1. UGe3 [Pm-3m]: DFT (PBEsol) single-crystal elastic constant C44 94.29 GPa, ν (Hill average) 0.246, longitudinal sound velocity vl (polycrystalline) 4.616 km/s, transverse elastic wave velocity in the polycrystal 2.677 km/s, Debye temperature (elastic) 339.0 K
2. Hg2SO4 [P2/c], -0.8% uniaxial strain along [010]: rev-vdW-DF2 strain energy 0.151 meV atom⁻¹, applied uniaxial stress (σ > 0 for tension) -0.175 GPa
3. SrEuGa8 [C2/m]: MACE-MPA-0 (machine-learned potential) G_Hill 20.37 GPa, modulus of elasticity (Hill average) 52.78 GPa, ν (Hill average) 0.296, longitudinal sound velocity vl (polycrystalline) 3.363 km/s, transverse elastic wave velocity in the polycrystal 1.812 km/s, Debye temperature (elastic) 217.1 K
4. BaCuSO [Pmmm], uniaxially strained by +1.5% along [001]: HSE03+SOC calculated bandgap energy 0.00 eV